Simulation summary

BaLaMg10 (Pmmm, orthorhombic) | DFT-r2SCAN | absorption of a small sphere in water (400 to 700 nm): 16 μm²/μm³ | absorption of a small sphere in water (700 to 1350 nm): 4.0 μm²/μm³
C15 PuRu2 | DFT-r2SCAN | absorption of a small sphere in water (400 to 700 nm): 11 μm²/μm³ | absorption of a small sphere in water (700 to 1350 nm): 2.8 μm²/μm³
Pd3CuZn12 (P4/mmm, tetragonal) | DFT-r2SCAN | absorption of a small sphere in water (400 to 700 nm): 20 μm²/μm³ | absorption of a small sphere in water (700 to 1350 nm): 2.2 μm²/μm³
Hf2ZrRh (P4/mmm) | DFT-r2SCAN | absorption of a small sphere in water (400 to 700 nm): 17 μm²/μm³ | absorption of a small sphere in water (700 to 1350 nm): 4.7 μm²/μm³
Ru2FeSn (Fm-3m, cubic) | DFT-r2SCAN | absorption of a small sphere in water (400 to 700 nm): 11 μm²/μm³ | absorption of a small sphere in water (700 to 1350 nm): 4.4 μm²/μm³
Ni5PdSbTe2 (I4mm, tetragonal) | DFT-r2SCAN | absorption of a small sphere in water (400 to 700 nm): 25 μm²/μm³ | absorption of a small sphere in water (700 to 1350 nm): 5.3 μm²/μm³
HfCu4Ag (F-43m, cubic) | DFT-r2SCAN | absorption of a small sphere in water (400 to 700 nm): 16 μm²/μm³ | absorption of a small sphere in water (700 to 1350 nm): 4.0 μm²/μm³
ZrMnAl (Imma, orthorhombic) | DFT-r2SCAN | absorption of a small sphere in water (400 to 700 nm): 17 μm²/μm³ | absorption of a small sphere in water (700 to 1350 nm): 5.7 μm²/μm³
LaNiBC (P4/nmm) | DFT-r2SCAN | absorption of a small sphere in water (400 to 700 nm): 18 μm²/μm³ | absorption of a small sphere in water (700 to 1350 nm): 6.8 μm²/μm³
La2Pd6As3 (P-62m, hexagonal) | DFT-r2SCAN | absorption of a small sphere in water (400 to 700 nm): 18 μm²/μm³ | absorption of a small sphere in water (700 to 1350 nm): 5.6 μm²/μm³
CaInGa4 (P6/mmm, hexagonal) | DFT-r2SCAN | absorption of a small sphere in water (400 to 700 nm): 6.8 μm²/μm³ | absorption of a small sphere in water (700 to 1350 nm): 2.1 μm²/μm³
Ni6Ga2N (P4/mmm) | DFT-r2SCAN | absorption of a small sphere in water (400 to 700 nm): 18 μm²/μm³ | absorption of a small sphere in water (700 to 1350 nm): 5.4 μm²/μm³
CaCu4Si3 (P4/mmm, tetragonal) | DFT-r2SCAN | absorption of a small sphere in water (400 to 700 nm): 29 μm²/μm³ | absorption of a small sphere in water (700 to 1350 nm): 4.3 μm²/μm³
YCu3Rh4O12 (Im-3, cubic) | r2SCAN+U | absorption of a small sphere in water (400 to 700 nm): 12 μm²/μm³ | absorption of a small sphere in water (700 to 1350 nm): 3.2 μm²/μm³
Y3Ru (Pnma, orthorhombic) | DFT-r2SCAN | absorption of a small sphere in water (400 to 700 nm): 14 μm²/μm³ | absorption of a small sphere in water (700 to 1350 nm): 5.7 μm²/μm³
Nd5Si3C (P6_3/mcm, hexagonal) | DFT-r2SCAN | absorption of a small sphere in water (400 to 700 nm): 16 μm²/μm³ | absorption of a small sphere in water (700 to 1350 nm): 6.5 μm²/μm³
ordered Mg1.5Zn3.5Au (R-3m, rhombohedral) | DFT-r2SCAN | absorption of a small sphere in water (400 to 700 nm): 9.1 μm²/μm³ | absorption of a small sphere in water (700 to 1350 nm): 2.2 μm²/μm³
Hf2Hg (I4/mmm, tetragonal) | DFT-r2SCAN | absorption of a small sphere in water (400 to 700 nm): 10 μm²/μm³ | absorption of a small sphere in water (700 to 1350 nm): 4.5 μm²/μm³
Ca8Pd2In (C2/m) | DFT-r2SCAN | absorption of a small sphere in water (400 to 700 nm): 45 μm²/μm³ | absorption of a small sphere in water (700 to 1350 nm): 5.9 μm²/μm³
Hf6IrSb2 (P-62m) | DFT-r2SCAN | absorption of a small sphere in water (400 to 700 nm): 14 μm²/μm³ | absorption of a small sphere in water (700 to 1350 nm): 4.5 μm²/μm³
ordered Ga0.2Al0.8 (R-3m, rhombohedral) | DFT-r2SCAN | absorption of a small sphere in water (400 to 700 nm): 2.4 μm²/μm³ | absorption of a small sphere in water (700 to 1350 nm): 0.84 μm²/μm³
DyGa3 (R-3m) | DFT-r2SCAN | absorption of a small sphere in water (400 to 700 nm): 10 μm²/μm³ | absorption of a small sphere in water (700 to 1350 nm): 3.0 μm²/μm³
SrY2In3 (P4/mmm, tetragonal) | DFT-r2SCAN | absorption of a small sphere in water (400 to 700 nm): 17 μm²/μm³ | absorption of a small sphere in water (700 to 1350 nm): 5.0 μm²/μm³
TmPtAs (P6_3/mmc, hexagonal) | DFT-r2SCAN | absorption of a small sphere in water (400 to 700 nm): 16 μm²/μm³ | absorption of a small sphere in water (700 to 1350 nm): 6.1 μm²/μm³